{"formula": "SrYRu2Si2", "sg": "P4mm, no. 99", "xc": "r2SCAN meta-GGA", "nearest neighbours (Ru–Si) [Å]": 2.41, "nearest neighbours (Y–Ru) [Å]": 2.90, "nearest neighbours (Sr–Ru) [Å]": 3.26}
{"formula": "Cs2KIF8", "sg": "I-4m2, no. 119", "xc": "r2SCAN meta-GGA", "nearest neighbours (I–F) [Å]": 2.13, "nearest neighbours (K–F) [Å]": 2.86, "nearest neighbours (Cs–F) [Å]": 2.91}
{"formula": "Cs3MgZn2F9", "sg": "P-3m1, no. 164", "xc": "r2SCAN meta-GGA", "nearest neighbours (Mg–F) [Å]": 2.08, "nearest neighbours (Zn–F) [Å]": 2.11, "nearest neighbours (Cs–F) [Å]": 2.96}
{"formula": "Cs2Sb2O5", "sg": "P1, no. 1", "xc": "r2SCAN meta-GGA", "nearest neighbours (Sb–O) [Å]": 1.85, "nearest neighbours (Cs–O) [Å]": 2.97}
{"formula": "La3Fe2Al3", "sg": "C2/m", "xc": "r2SCAN meta-GGA", "nearest neighbours (Fe–Al) [Å]": 2.49, "nearest neighbours (Fe–Fe) [Å]": 2.49, "nearest neighbours (La–Fe) [Å]": 2.75, "nearest neighbours (La–Al) [Å]": 3.21}
{"formula": "LiCeSnBr6", "sg": "P-31c, no. 163", "xc": "r²SCAN+U", "nearest neighbours (Li–Br) [Å]": 2.77, "nearest neighbours (Ce–Br) [Å]": 2.92, "nearest neighbours (Sn–Br) [Å]": 2.99}
{"formula": "RaC2O4·H2O", "sg": "C2/m, no. 12", "xc": "r2SCAN meta-GGA", "nearest neighbours (H–O) [Å]": 0.98, "nearest neighbours (C–O) [Å]": 1.25, "nearest neighbours (Ra–O) [Å]": 2.82}
{"formula": "Zr2ON2", "sg": "P1, no. 1", "xc": "r2SCAN meta-GGA", "nearest neighbours (Zr–N) [Å]": 2.07, "nearest neighbours (Zr–O) [Å]": 2.12}